SrCu4P2 in R-3m was studied in DFT-HSE06, where its cell volume per atom equals 16.0 Å³ per atom.
Within DFT-r2SCAN, Co1 Ni1 Zn1 Zr1 in F-43m, #216 (ε = +1% along [111], all other strain components zero) is found to have a min. optical phonon freq. at Γ (imag. as negative) of 155.6 1/cm.
gamma-trisilicon tetranitride ((111)-plane biaxial strain: +1%) was studied in DFT-r2SCAN, where its total energy per atom referenced to zero strain equals 4.355 meV atom⁻¹ and its average in-plane stress (tensile positive) equals 8.290 GPa.
Hf3 Se2 Te4 in P-3m1, #164 was studied in optB88-vdW, where its cell volume per atom equals 29.6 Å³ per atom.
Within HISS, La2 O6 Sc1 Y1 in R3, #146 is found to have a hole effective mass (harmonic mean over directions) of 1.437 m_e, a Voigt–Reuss–Hill shear modulus of 54.73 GPa, a Hill Young's modulus EH of 145.2 GPa, a highest zone-center phonon frequency of the computed cell of 600.2 1/cm, a Hill-averaged Poisson ratio of 0.327 and a longitudinal sound speed in the polycrystalline material of 6.159 km/s.
Ni6 P4 Zr1 in P-6m2, #187 was studied in DFT-r2SCAN, where its intrinsic resistivity at 300 K equals 75.9 μΩ·cm.
Hf1 Pt1 S6 Zr1 in P3m1, #156 ((0001)-plane biaxial strain: +2.25%) was studied in M08-SO, where its calculated minimum vertical band gap equals 4.164 eV.
Within HSE12s, WCo3Al2 in P4/mmm is found to have an electronic density of states near the Fermi level (within about 0.4 eV) of 0.178 states/eV per atom.